First-principles data

CHNC(ads) → CH(ads) + CN(ads) on Ru(0001) / harmonic transition-state theory on rev-vdW-DF2 (remark: this method missed its lab check on barriers) / log10(k_1/s⁻¹), forward step, T = 200 °C 8.6 / log10(k_1/s⁻¹), forward step, T = 300 °C 9.5 / log10(k_1/s⁻¹), forward step, T = 400 °C 10.1 / log10 of the reverse rate constant in s⁻¹ at 300 °C, per site at unit coverages 0.5